DFT results

We ran hybrid DFT (HSE06) on a neutral Ag-on-Pd antisite in Pd2AgSe4 (Fd-3m) (56-atom cell) and found that its density of states within about 0.4 eV of the Fermi level is 0.389 states/eV per atom. When a neutral Mg-on-Cd antisite (site 1 of 2) in MgCd2HgS4 (Pm) (32-atom cell) is calculated with HISS, the calculated widest gap near the Fermi level is 2.664 eV and the calculated gap between filled and empty levels is 2.664 eV. When a neutral S-on-Pb antisite (site 2 of 2) in Mg2Pb3S5 (C2/m, No. 12) (40-atom cell, μ_i = μ_i(pure element)) is calculated with DFT (PBEsol), the formation energy is 2.21 eV. We ran DFT (r2SCAN) on a neutral Co vacancy in WMoIr3Co3 (P-6m2, No. 187) (24-atom cell, μ_i = μ_i(pure element)) (remark: doubtful) and found that its formation energy is 1.85 eV. We ran DFT (PBEsol) on a neutral Y-on-Ag antisite (6-fold site) in YAg5 (F-43m, No. 216) (24-atom supercell) and found that its density of states within about 0.4 eV of the Fermi level is 0.436 states/eV per atom. We ran rVV10 on a neutral Te-on-Mg antisite in MgGa2Te4 (R-3m, No. 166) (28-atom cell, μ_i = μ_i(pure element)) (remark: doubtful) and found that its formation energy is 2.57 eV. We ran DFT (r2SCAN) on the (100) facet of BaPt4Si4 (I4/m, No. 87) (thickness t = 8.4 Å) and found that its mean distance to the nearest neighbour is 2.460 Å, its distance between the film's outermost nuclei is 6.987 Å and its shortest distance between two atoms is 2.335 Å. We ran hybrid DFT (HSE06) on AlIn3O6 (Imm2) and found that its density is 6.109 g/cm³, its mean distance to the nearest neighbour is 1.997 Å, its lattice constant a is 3.164 Å, its lattice constant b is 24.24 Å, its lattice constant c is 6.627 Å and its mean distance from Al to its 5 nearest neighbours is 1.949 Å. When a neutral Ga vacancy in In6Ga (C2/m, No. 12) (28-atom supercell) is calculated with DFT (PBEsol), the density of states within about 0.4 eV of the Fermi level is 0.486 states/eV per atom. When Si substituting for Ge in Ni2ZrGe2 (I4/mmm) (1 in 10) is calculated with r2SCAN+rVV10+SOC (remark: doubtful: it includes the strain energy of another functional's geometry), the substitution energy is -0.66 eV. When LaAuGa2 (Cmcm, No. 63) is calculated with hybrid DFT (HSE06), the elastic Debye temperature is 266.3 K. We ran DFT (PBEsol) on the (11-20) facet of TlCdAsBr6 (P312, No. 149) (thickness t = 6.9 Å) and found that its surface energy is 0.10 J/m². When a Br dopant on a Se site (site 4 of 4) in TaW3Se8 (Imm2, No. 44) (1 of 16 replaced) is calculated with GFN1-xTB (tight binding), the density of states within about 0.4 eV of the Fermi level is 0.358 states/eV per atom. We ran AM05 on the (010) surface of CuBiO2 (C2/m) (9.0 Å film) and found that its ionization energy is 4.24 eV. We ran DFT (PBEsol) on LaPtSiGe (Amm2, No. 38) and found that its bulk modulus is 118 GPa. When SrPb3Ba2B2N6 (I4mm) is calculated with DFT (r2SCAN), the density is 6.773 g/cm³, the mean distance to the nearest neighbour is 1.936 Å, the lattice constant a is 5.741 Å, the lattice constant c is 16.21 Å, the mean distance from Sr to its nearest neighbour is 2.523 Å and the mean distance from Pb to its nearest neighbour is 2.260 Å. When the (11-20) facet of Cd4HgS2Se3 (R3m, No. 160) (thickness t = 4.2 Å) is calculated with hybrid DFT (HSE06), the calculated band gap is 2.65 eV. When the (010) surface of AgCuGeSe3 (Cc) (12.1 Å film) is calculated with hybrid DFT (HSE06), the calculated band gap is 0.94 eV. When the (110) facet of Ag2SbTe2Se (Cmc2_1, No. 36) (thickness t = 12.4 Å) is calculated with DFT (PBEsol), the surface energy is 0.21 J/m². When a Ga dopant on a Zn site (site 4 of 4) in Zn6SSe5 (R3, No. 146) (1 of 24 replaced) is calculated with DFT (PBEsol) (remark: doubtful), the net spin moment of the cell is 0.250 μB and the largest spin moment on one atom is 0.058 μB. We ran DFT (r2SCAN) on Sc2MoMn (P4mm) (remark: doubtful: the reference from which the result counts may be unsound) and found that its formation energy is 0.13 eV per atom. We ran DFT (r2SCAN) on Sc8Si4CN (Cmmm, No. 65) and found that its calculated band gap is 0.00 eV. Experiment gives bulk AuSn2 (Pbca) a band gap of 0 eV (a metal, no gap). When the (001) facet of AuSn2 (C2/c, No. 15) (thickness t = 6.4 Å) is calculated with HISS, the calculated band gap is 0.00 eV. When neutral interstitial Bi in FeBi2F8 (C2/m, No. 12) (33-atom supercell) is calculated with PBEsol+DMFT, the largest lasting moment of a d shell in the paramagnet is 3.933 μB and the largest instantaneous moment of a d shell is 3.949 μB.